crystal  symmetry  system  method  remark  result
In8S3Se3Te2  Pm, monoclinic  -  DD-r2SCANH  -  theoretical widest band gap in the vicinity of the Fermi level 1.592 eV; theoretical highest occupied to lowest unoccupied eigenvalue gap 1.592 eV
PtScSn  P63mc, hexagonal  -  GGA-PBEsol  without LO-TO splitting  highest phonon wavenumber at q = 0 (without LO–TO splitting) 234 cm-1
(100) Mg4Sn3 surface  Immm, orthorhombic  8.1 Å thick film  HSE  -  theoretical band gap 0.0 eV
(101) La3N6Ti2 surface  I4/mmm, tetragonal  3.9 Å thick film  r2SCAN+SOC  -  electron work function 4.2 eV
(11-20) MoN2Ta surface  P-3m1, trigonal  4.3 Å thick film  GGA-PBEsol  -  DOS within ~0.2 eV of E_F 0.702 states/eV per atom
AgAu6Zr  C2/m, monoclinic  -  HISS  -  DOS within ~0.4 eV of E_F 0.305 states/eV per atom
cubic double perovskite Ba2O6WZn  -  point defect Ta_W, 1 out of 4  DFT-LDA  doubtful: it includes the strain energy of another functional's geometry  substitutional energy -0.1 eV
CuMn2Sn2  P2/c, monoclinic  point defect Bi_Sn (6-fold site), 1 out of 12  r2SCAN+rVV10  doubtful: it includes the strain energy of another functional's geometry  substitutional energy 0.6 eV
LaPd2Y  P4/mmm, tetragonal  -  GGA-PBEsol  -  DOS within ~0.4 eV of E_F 0.799 states/eV per atom
Au3CuHf2  -  (110) slab, approx. thickness 7 Å, Ag instead of the outermost Au  HSE  -  DOS within ~0.2 eV of E_F 0.499 states/eV per atom
(100) NNi2Si2Sr surface  I4/mmm, tetragonal  9.5 Å thick film  PET-OMat-S (machine-learned potential)  -  E_surf 1.3 J m⁻²
velikite (Cu2HgS4Sn)  -  -  GGA-PBEsol  -  heat of formation -0.4 eV/atom